Calculated properties

1. Au adatom on W(110): transition-state theory on r2SCAN+rVV10 (remark: this method missed its lab check on barriers) hopping rate per path in the easiest direction at 25 °C 3.8e+07 s⁻¹, hopping rate per path in the easiest direction at 100 °C 2.9e+08 s⁻¹, hopping rate per path in the easiest direction at 250 °C 2.9e+09 s⁻¹, hopping rate per path in the easiest direction at 400 °C 1e+10 s⁻¹
2. single Cu adatom on Al-substituted Ru(0001) (Al in 1/4 of the top layer): transition-state theory on PBEsol (remark: not checked against measurements; the added element's arrangement is assumed) hopping rate per path in the easiest direction at 25 °C 5.8e+06 s⁻¹, hopping rate per path in the easiest direction at 100 °C 7.4e+07 s⁻¹, hopping rate per path in the easiest direction at 250 °C 1.3e+09 s⁻¹, hopping rate per path in the easiest direction at 400 °C 6.7e+09 s⁻¹
3. Rh adatom (single) on Rh(111), top layer Rh_3Ge in composition: transition-state theory on r2SCAN+rVV10 with PBEsol's prefactor (remark: not checked against measurements; the slab's magnetism may be an artefact; the added element's arrangement is assumed) hopping rate per path in the easiest direction at 25 °C 130 s⁻¹, hopping rate per path in the easiest direction at 100 °C 16000 s⁻¹, hopping rate per path in the easiest direction at 250 °C 3.8e+06 s⁻¹, hopping rate per path in the easiest direction at 400 °C 7.9e+07 s⁻¹
4. single Mo adatom on Ti-substituted Ta(110) (Ti in 1/4 of the top layer): transition-state theory on RPBE with PBEsol's prefactor (remark: not checked against measurements; the added element's arrangement is assumed) hopping rate per path in the easiest direction at 25 °C 14 s⁻¹, hopping rate per path in the easiest direction at 100 °C 2400 s⁻¹, hopping rate per path in the easiest direction at 250 °C 910000 s⁻¹, hopping rate per path in the easiest direction at 400 °C 2.4e+07 s⁻¹
5. Ta adatom on Cu(110): transition-state theory on r2SCAN+rVV10 (remark: this method missed its lab check on barriers; the adatom is metastable, as it's lower once it enters or rearranges the surface; the prefactor is assumed, and may be tenfold off) hopping rate per path in the easiest direction at 25 °C 2.9e+10 s⁻¹, hopping rate per path in the easiest direction at 100 °C 7.6e+10 s⁻¹
6. Ag/AlN(10-10) (single adatom, bare surface): transition-state theory on PBEsol with r2SCAN+rVV10's prefactor (remark: the same calculation in r2SCAN+rVV10 missed its lab check on barriers) hopping rate per path in the easiest direction at 25 °C 5.3e+08 s⁻¹, hopping rate per path in the easiest direction at 100 °C 2.8e+09 s⁻¹, hopping rate per path in the easiest direction at 250 °C 1.8e+10 s⁻¹, hopping rate per path in the easiest direction at 400 °C 5.3e+10 s⁻¹
7. Ag adatom on Pd(111): transition-state theory on r2SCAN+rVV10 with PBEsol's prefactor (remark: this method missed its lab check on barriers; the slab's magnetism may be an artefact) hopping rate per path in the easiest direction at 25 °C 4.9e+10 s⁻¹
8. individual Ru adatom on Mo(110) at +1.5% (tensile) in-plane biaxial strain: transition-state theory on r2SCAN+rVV10 (remark: not checked against measurements) hopping rate per path in the easiest direction at 25 °C 1.7 s⁻¹, hopping rate per path in the easiest direction at 100 °C 440 s⁻¹, hopping rate per path in the easiest direction at 250 °C 250000 s⁻¹, hopping rate per path in the easiest direction at 400 °C 8.4e+06 s⁻¹
9. single Cu adatom on TiN(111), with a full layer of O in the places of the next N, and H on one O in three: transition-state theory on r2SCAN+rVV10 (remark: this method missed its lab check on barriers; the adatom is only metastable, as it can react with the surface; an idealized termination; only a scale, as the barrier is under 3 kT) hopping rate per path in the easiest direction at 250 °C 4e+11 s⁻¹, hopping rate per path in the easiest direction at 400 °C 7.8e+11 s⁻¹
10. single Au adatom on Au(111) under 3% biaxial compressive strain: transition-state theory on PBEsol with r2SCAN+rVV10's prefactor (remark: not checked against measurements; only a scale, as the barrier is under 3 kT) hopping rate per path in the easiest direction at 100 °C 8.4e+10 s⁻¹, hopping rate per path in the easiest direction at 250 °C 1.8e+11 s⁻¹, hopping rate per path in the easiest direction at 400 °C 2.8e+11 s⁻¹
11. a single Ru adatom on Re(0001): transition-state theory on PBEsol with r2SCAN+rVV10's prefactor (remark: the same calculation in r2SCAN+rVV10 missed its lab check on barriers) hopping rate per path in the easiest direction at 25 °C 1500 s⁻¹, hopping rate per path in the easiest direction at 100 °C 120000 s⁻¹, hopping rate per path in the easiest direction at 250 °C 1.7e+07 s⁻¹, hopping rate per path in the easiest direction at 400 °C 2.8e+08 s⁻¹
12. Co adatom on Ni(111): transition-state theory on RPBE (remark: the same calculation in r2SCAN+rVV10 missed its lab check on barriers; only a scale, as the barrier is under 3 kT) hopping rate per path in the easiest direction at 250 °C 2.7e+11 s⁻¹, hopping rate per path in the easiest direction at 400 °C 4.4e+11 s⁻¹